Task: estimate the PBE result for a two-dimensional (2D) nanosheet of NiSbS3.
Answer: ionization potential 4.92 eV

Q: What does LDA give for a two-dimensional (2D) nanosheet of CdSnSSe (+0.8% biaxial strain in its plane) (remark: doubtful)?
A: The ionization potential is 4.76 eV.

Task: estimate the HSE06@PBE result for a two-dimensional (2D) nanosheet of InS (indium sulfide) (+1.5% uniaxial strain in its plane, at right angles to a shortest lattice vector).
Answer: ionization potential 6.87 eV

Task: estimate the PBE result for a sheet of P2SeS2 (on the lattice of As2SeS2).
Answer: ionization potential 5.93 eV

Q: What does PBEsol give for a two-dimensional (2D) nanosheet of WCrO6 (tungsten chromium oxide) (+2% biaxial strain in its plane) (remark: doubtful)?
A: The ionization potential is 9.02 eV.

Q: What does PBE give for a two-dimensional (2D) nanosheet of GeCrTe3 (+2.4% biaxial strain in its plane)?
A: The ionization potential is 5.23 eV.

Task: estimate the HSE06 result for a two-dimensional (2D) nanosheet of SnSe2 (tin selenide).
Answer: ionization potential 6.50 eV

Q: What does PBE give for a two-dimensional (2D) nanosheet of V2NiS5 (vanadium nickel sulfide) (on the lattice of Ta2NiS5)?
A: The ionization potential is 5.79 eV.